DFT results

CoFeSe in #164 by SOGGA => reflectance at 589 nm 56.03 %, refractive index at 589 nm 3.002, extinction coefficient at 589 nm 3.360, refractive index at 193 nm 1.736, extinction coefficient at 193 nm 1.746
Sr2MnTaO6 in Fm-3m by r2SCAN => reflectance at 589 nm 7.279 %, refractive index at 589 nm 1.738, extinction coefficient at 589 nm 0.034, refractive index at 193 nm 1.821, extinction coefficient at 193 nm 1.476
HgPb3Te4 in #123, at 6 GPa by SCAN => reflectance at 589 nm 67.04 %, extinction coefficient at 589 nm 4.862, refractive index at 193 nm 1.204, extinction coefficient at 193 nm 1.417
Ti4N5 in #87 by LAK => reflectance at 589 nm 37.53 %, refractive index at 589 nm 3.731, extinction coefficient at 589 nm 1.229, refractive index at 193 nm 2.204, extinction coefficient at 193 nm 1.891
V5RhIn2 in P-4m2 by v2-sregTM => reflectance at 589 nm 60.22 %, refractive index at 589 nm 3.114, extinction coefficient at 589 nm 3.793, refractive index at 193 nm 1.178, extinction coefficient at 193 nm 1.847
B19 PtTi, +4.5% uniaxial strain along [010] by r2SCAN => reflectance at 589 nm 48.79 %, refractive index at 589 nm 3.291, extinction coefficient at 589 nm 2.701, refractive index at 193 nm 1.506, extinction coefficient at 193 nm 2.509
antiperovskite InSc3N by mBEEF => reflectance at 589 nm 45.35 %, refractive index at 589 nm 3.673, extinction coefficient at 589 nm 2.247, refractive index at 193 nm 1.138, extinction coefficient at 193 nm 2.036
stannite-type SnHgCu2Se4, +2% biaxial strain in the (001) plane by PBEsol => reflectance at 589 nm 29.39 %, refractive index at 589 nm 2.864, extinction coefficient at 589 nm 1.137, refractive index at 193 nm 1.869, extinction coefficient at 193 nm 1.968